DFT results

## HfMnIrRh (110) (F4̄3m, No. 216), 6.6 Å thick layer
r2SCAN results
remark: doubtful: it includes the strain energy of another functional's geometry
E_surf: 2.1 J/m2

## Ag₂Cd₄Tl₂S₇Cl (Cm, No. 8), distant dopant pair
r2SCAN+D4 results
remark: doubtful: it includes the strain energy of another functional's geometry
pair association energy (negative favors association): -0.413 eV

## Y₂Ni₂Al (Immm, No. 71)
PBEsol+DMFT results
maximum PM-phase persistent d-shell moment: 0.063 μB
maximum instantaneous local moment of a d shell: 1.005 μB
effective mass enhancement: 1.149

## HfTiIr₄Zn₂ (P4/mmm, No. 123), neutral titanium on the iridium site, 32-atom supercell, referenced to the pure elements
TM results
remark: doubtful: it includes the strain energy of another functional's geometry
formation energy E_f: 1.5 eV

## ZnMoF₆ (112̄0) (R3̄, No. 148), 13.0 Å thick layer
HSE06 results
E_vac − E_CBM: 5.9 eV

## VCu₃O₆ (100) (Cmc2₁, No. 36), 7.9 Å thick layer
HSEsol results
remark: doubtful: it includes the strain energy of another functional's geometry
E_surf: 0.6 J/m2

## Cu₄Mg₂SiGeSe₇S (Pm, No. 6)
r2SCAN results
volume per atom: 22 A^3/atom

## ScAl₂ (P6₃/mmc, No. 194), yttrium replacing scandium, 1 out of 12
TASK results
electronic density of states near the Fermi level (within about 0.4 eV): 0.485 states/eV per atom